Computed values

compound  symmetry  method  hole mass (in the ab plane) [m_e]  hole mass (along c) [m_e]
ordered BeTe0.5S0.5  I-42d, tetragonal  r2SCAN  0.99  0.63